{"formula": "orthorhombic aluminum titanium nitride (Al3TiN4)", "sg": "Pmn21", "xc": "r2SCAN", "bulk modulus [GPa]": 195}
{"formula": "TiMnCo", "sg": "Imma", "case": "(013) surface", "xc": "r2SCAN", "surface energy [J/m²]": 2.35}
{"formula": "cubic triiron silicide (Fe3Si)", "sg": "Fm-3m", "xc": "r2SCAN", "density [g/cm³]": 7.31, "energy above competing phases [meV/atom]": -13, "cohesive energy [eV/atom]": 4.87, "states at Fermi level [per eV per atom]": 0.69, "experiment": "density = 7.23 g/cm³ (cubic)"}
{"formula": "Ni3V2O8", "sg": "Cmce", "xc": "r2SCAN+U", "shear modulus [GPa]": 71, "Young's modulus [GPa]": 182}